First-principles data

When LaCuHf2N4 (No. 63) (at 300 K) is calculated with r2SCAN, the 3rd-order/2nd-order force ratio in percent for thermal displacements with classical statistics is 13, the percentage contribution of four-phonon processes to the scattering of heat-carrying phonons is 11 and the coherence contribution to lattice thermal conductivity in percent is 7. We ran r2SCAN on Na3POS3 (No. 36) and found that its specific heat at constant volume at 298 K is 0.801 J/(g K). When SrMg5P4 (No. 164) (at 300 K) is calculated with r2SCAN, the intragrain lattice thermal conductivity along a for a grain size of 100 nm is 2.0 W m⁻¹ K⁻¹, the b-axis lattice thermal conductivity of a single 100 nm grain is 2.0 W m⁻¹ K⁻¹ and the c-axis lattice thermal conductivity of a single 100 nm grain is 1.6 W m⁻¹ K⁻¹. When tsumgallite (GaO(OH)) (at 300 K) is calculated with r2SCAN, the 50% quantile of the κL-weighted phonon frequency distribution for a 100 nm grain size is 122 1/cm and the 90% quantile of the κL-weighted phonon frequency distribution for a 100 nm grain size is 292 1/cm. We ran r2SCAN on La4O4SeS2 (Amm2) and found that its elastic modulus c11 is 143 GPa, its elastic modulus c12 is 49.9 GPa, its elastic modulus c13 is 50.5 GPa, its elastic modulus c22 is 176 GPa, its elastic modulus c23 is 61.7 GPa and its elastic modulus c33 is 121 GPa. We ran HSE06 + spin-orbit coupling on p-type carriers in In6WO12 (No. 148) (remark: The holes are so heavy that they may hop rather than move in bands, which the calculation assumes) and found that its (S²σ/τ)_max at T = 300 K is 11 ×10¹⁰ W/(m K² s), its (S²σ/τ)_max at T = 600 K is 14 ×10¹⁰ W/(m K² s) and its (S²σ/τ)_max at T = 900 K is 16 ×10¹⁰ W/(m K² s). When SiS (No. 36) (at 300 K) is calculated with r2SCAN+rVV10, the 3rd-order/2nd-order force ratio in percent for thermal displacements with classical statistics is 15, the percentage contribution of four-phonon processes to the scattering of heat-carrying phonons is 22 and the coherence contribution to lattice thermal conductivity in percent is 1. When GeSi2O6 (No. 15) is calculated with r2SCAN, the Fröhlich coupling constant α for electrons is 1.86, the electron polaron binding energy is 167 meV, the polaron mass for electrons is 0.79 m0, the Fröhlich electron-phonon coupling parameter for holes is 4.40, the hole polaron stabilization energy is 412 meV and the polaronic hole mass is 11 m0. When 6H-BaTcO3 (at 300 K) is calculated with r2SCAN, the ω at 50% κph accumulation is 59 1/cm and the ω at 90% κph accumulation is 195 1/cm. When Nb5N6 (No. 193) (at 600 K) is calculated with r2SCAN, the ω at 50% κph accumulation is 137 1/cm and the ω at 90% κph accumulation is 263 1/cm. We ran r2SCAN on Sm3WO6(BO3) (No. 173) (at 600 K) and found that its median mean free path of heat-carrying phonons is 14 nm, its median heat-carrier speed is 2.6 km/s and its τ_median of heat-conducting phonons is 4.7 ps. When tetragonal BiOI (at 300 K) is calculated with r2SCAN+rVV10, the 3rd-order/2nd-order force ratio in percent for thermal displacements with classical statistics is 17, the percentage contribution of four-phonon processes to the scattering of heat-carrying phonons is 15 and the coherence contribution to lattice thermal conductivity in percent is 4. When B2 WMo (Pm-3m) is calculated with r2SCAN, the W RMS displacement per axis at 298 K is 0.049 angstrom and the Mo RMS displacement per axis at 298 K is 0.048 angstrom. When Ru2Al3 (No. 139) is calculated with r2SCAN, the r.m.s. amplitude of thermal vibration of Ru along the c-axis at T = 298 K is 0.062 angstrom, the root-mean-square displacement of ruthenium perpendicular to the c axis at 298 K is 0.053 angstrom, the r.m.s. amplitude of thermal vibration of Al along the c-axis at T = 298 K is 0.066 angstrom and the root-mean-square displacement of aluminum perpendicular to the c axis at 298 K is 0.068 angstrom. When danburite (CaSi2B2O8) is calculated with r2SCAN, the centroid of the Ca-projected phonon DOS is 192 1/cm, the centroid of the Si-projected phonon DOS is 611 1/cm, the centroid of the B-projected phonon DOS is 836 1/cm and the centroid of the O-projected phonon DOS is 563 1/cm. We ran r2SCAN on Mg2InTaN4 (No. 121) (remark: signs depend on the cell's orientation) and found that its electro-optical coefficient r41 is 1.69 pm/V and its electro-optical coefficient r63 is 1.15 pm/V.